formula & case & functional & remark & result \\
\hline
Si(111) with a monolayer of H (one on each outermost Si atom) & etch step (*Si)GeF3 + H2O(g) → *SiH + GeF3(OH)(g) (H2O breaking the last Ge-Si back bond), 1.15 nm² cell & r2SCAN+rVV10 & - & Si–H distance of the newly created bond at the product geometry 1.49 Å \\
Si0.5Ge0.5(100)-(2×1), with one H on each dimer atom & etch step (*Ge)(*GeH)(*Si)SiH + H(g) → (*Ge)(*Si)SiH2 + *GeH• (H• breaking the Si-Ge dimer bond, from the Si side), at a site where one Si atom starts bonded to H at 1.49, Si at 2.36, Ge at 2.40, Ge at 2.45 Å, 1.22 nm² cell & r2SCAN+rVV10 & one random arrangement of the alloy & equilibrium length of the newly formed Si-H bond in the optimized product structure 1.49 Å \\
amorphous SiO2 with an areal OH density of 4.1 groups/nm² & reaction O-SiH(NMe2)2* → O-SiH2(NMe2)* + MeN=CH2 (β-hydride elimination; following O-H* + SiH(NMe2)3 → O-SiH(NMe2)2* + HNMe2; the grafted Si is bonded to one O of the surface), 1.45 nm² cell & r2SCAN+rVV10 & one patch of a glass that a learned potential made & Si-H internuclear distance across the new bond in the optimized product structure 1.49 Å \\